Calculated properties

With harmonic transition-state theory on optB88-vdW//rev-vdW-DF2, we obtain for Br loss from SiBrCH3* to give SiCH3* and Br* on Si-terminated C49-TiSi2(021) (a axis shortest, b axis longest) (remark: the same calculation in rev-vdW-DF2 missed its lab check on barriers; the saddle is mainly another motion than the bond's breaking) a base-10 logarithm of the forward reaction rate constant in s⁻¹ at 200 °C of 9.1, a base-10 logarithm of the forward reaction rate constant in s⁻¹ at 300 °C of 9.6, a base-10 logarithm of the forward reaction rate constant in s⁻¹ at 400 °C of 10.0 and a log10 of the reverse rate coefficient in s⁻¹ per surface site at 300 °C, for unit coverages of the reacting species of 4.3.

Calculations on the aqueous cleavage of the Si-H bond of Si(OSiH3)3-H (a cluster model of silicon's native oxide) by water (helped by HF) (explicit solvation by 3 further H2O, 1 mol dm⁻³ etchant, by an associative mechanism) with r2SCAN-D4/SMD//B3LYP-D4 (remark: this method missed its lab check; the change with temperature is unreliable) yield a log10 k (Eyring, per bond, k in s⁻¹, 80 °C, 1 M etchant) of -3.0.

Calculations on gadolinium-doped Hf0.5Zr0.5O2, monoclinic P21/c polymorph, 6.25% cation-site substitution, 1.56% of O sites vacant as compensation (epitaxial constraint: polar phase (111), biaxial strain +3%, orientation of lowest energy for this phase, 1 SQS, Hf15Zr15Gd2O63) with DFT-r2SCAN (remark: not checked against measurements; 4f levels left out) yield a calculated E_g (counting any defect levels) of 4.3 eV.

Calculations on HCN* on N/Ti-terminated TiN(100) with rev-vdW-DF2 (remark: this method missed its lab check on binding energies) yield a harmonic free energy of adsorption at 10 Pa and 200 °C of 0.54 eV, a harmonic free energy of adsorption at 10 Pa and 300 °C of 0.79 eV and a harmonic free energy of adsorption at 10 Pa and 400 °C of 1.04 eV.